Computed values

unsupported 3-cation-layer Hf₀.₅Zr₀.₅O₂ (100) slab cleaved from the tetragonal P42/nmc phase, indices defined for lattice constants 3.6, 3.6, 5.2 Å, hafnium and zirconium occupying alternate planes, nothing adsorbed / r2SCAN+rVV10 (remark: not checked against measurements; the film left that phase as it relaxed, and what it became depends on the search) / excess stress per surface in the direction of the 5.18 Å cell edge (positive values tensile): 0.24 N/m / excess stress per surface transverse to the 5.18 Å cell edge (positive values tensile): 3.36 N/m / excess shear stress per face along the 5.18 Å cell edge (absolute value): 0.50 N/m